Computed values

BaLa2Pt (space group R-3m), neutral vacant La site, 28-atom cell, from the pure elements
functional: DFT-r2SCAN
formation energy E_f: 1.95 eV

Mg2PdGa8 (space group P4/mmm), neutral antisite Pd on the Mg sublattice, 33-atom cell, from the pure elements
functional: SevenNet-l3i5 (machine-learned potential)
formation energy E_f: -0.97 eV

V2W (space group P63/mmc), neutral vacant vanadium site (site 1 of 2), 36-atom cell, V-rich
functional: PET-MAD-S 1.6 (machine-learned potential)
formation energy E_f: 1.90 eV

Ta2NbMoCo8 (space group P3m1), neutral vacant Ta site (next to 12 Co, 1 Mo and 3 Nb), 36-atom cell, from the pure elements
functional: DFT-r2SCAN
remark: doubtful: it includes the strain energy of another functional's geometry
formation energy E_f: 2.15 eV

ScZn2SbO6 (space group R3), neutral O self-interstitial, 40-atom cell, from the pure elements
functional: DFT-PBEsol
formation energy E_f: 1.73 eV

ordered Sn0.25Si0.25Ge0.5 (space group Amm2), neutral antisite Ge on the Sn sublattice (next to 4 Ge), 32-atom cell, from the pure elements
functional: PET-MAD-S 1.6 (machine-learned potential)
formation energy E_f: -0.01 eV

K2TiWN4 (space group I-4), neutral antisite Ti on the W sublattice, 40-atom cell, from the pure elements
functional: DFT-PBEsol
formation energy E_f: 1.90 eV

ordered Hf0.5Zr0.5Ni2 (space group F-43m), neutral vacant Zr site, 24-atom cell, from the pure elements
functional: TM
remark: doubtful: it includes the strain energy of another functional's geometry
formation energy E_f: 1.49 eV

Sc4Pt2AuAg (space group R-3m), neutral interstitial H atom, 32-atom cell, from the pure elements
functional: DFT-r2SCAN
formation energy E_f: -0.01 eV

Ca2PdIn (space group P4/mmm), neutral interstitial H atom, 32-atom cell, from the pure elements
functional: vdW-DF-cx
remark: doubtful: it includes the strain energy of another functional's geometry
formation energy E_f: -0.50 eV

Mg2Al2S2Se3, neutral vacant Se site (6-fold site) in a sheet, 36-atom cell, from the pure elements
functional: DFT-PBEsol
formation energy E_f: 3.77 eV

Ti6TaAlC4 (space group P-6m2), neutral Ti vacancy (site 3 of 3), 48-atom cell, from the pure elements
functional: DFT-HSE06
remark: doubtful: it includes the strain energy of another functional's geometry
formation energy E_f: 8.18 eV

Zr3Ni4Sb2As2 (space group Fmm2), neutral interstitial Li atom, 33-atom cell, from the pure elements
functional: DFT-PBEsol
formation energy E_f: -1.19 eV

AuSnAs (space group P1), neutral Sn vacancy, 36-atom cell, from the pure elements
functional: DFT-PBEsol
remark: doubtful
formation energy E_f: 1.44 eV

MgCoCuO4 (space group Imma), neutral vacant O site (4-fold site), 28-atom cell, from the pure elements
functional: DFT-r2SCAN
formation energy E_f: 3.05 eV

LaCu6Si2 (space group P4/mmm), neutral vacant Cu site (8-fold site), 36-atom cell, from the pure elements
functional: DFT-PBEsol
formation energy E_f: 0.87 eV